{"formula": "Si2N2O (amorphous, surface groups per nm²: 1.7 NH2, 3.4 OH, 3.4 NH)", "case": "etch step (*N)(*O)2Si(OH) + H2O(g) + H2O(g) → (*O)2Si(OH)2 + *NH + H2O(g) (H2O breaking the Si-N back bond, with a second H2O as the proton's relay), reacting Si initially has nearest neighbors O at 1.62, 1.63 and 1.63 Å and N at 1.71 Å and loses its bond to the one at 1.71 Å, 1.18 nm² cell", "xc": "r²SCAN+rVV10", "remark": "one patch of a glass that a learned potential made; one site of one small amorphous model; the surface is metastable, as it has a lower form", "Si-O distance at the transition state (a bond that the reaction forms) [Å]": 1.78, "O-H distance at the transition state (a bond that the reaction forms) [Å]": 1.32, "N-H distance at the transition state (a bond that the reaction forms) [Å]": 1.46, "transition-state O-H bond length, shorter of the two bonds broken [angstrom]": 1.09, "O···H distance in the TS, longer of the two bonds that break [angstrom]": 1.12, "scissile Si–N bond length in the transition structure [angstrom]": 1.98}